DFT results

[r2SCAN+rVV10] ZrMnTe3 (space group P2_1/m, #11), at a temperature of 300 K: κ_L,a = 1.2 W/(m·K), κ_ph ∥ b = 2.2 W/(m·K), κ_lat (c axis) = 2.0 W/(m·K)
[r2SCAN + spin-orbit coupling] GaScCu2O4 (space group P-3m1, #164), holes (remark: The undoped crystal's own electrons and holes change the coefficient by 10 μV/K or more up to 10¹⁸ per cm³ at 900 K, and the second set's often at heavier doping and lower temperature too. Those values hang on the gap, and on giving electrons and holes the same relaxation time. r2SCAN usually makes a gap too narrow. HSE06 gives these bands a gap of 2.50 eV): Seebeck coefficient S at T = 900 K and doping concentration 1e+18 cm⁻³ = 847 uV/K, Seebeck coefficient S at T = 900 K and doping concentration 1e+19 cm⁻³ = 685 uV/K, Seebeck coefficient S at T = 900 K and doping concentration 1e+20 cm⁻³ = 486 uV/K, Seebeck coefficient S at T = 900 K and doping concentration 1e+21 cm⁻³ = 287 uV/K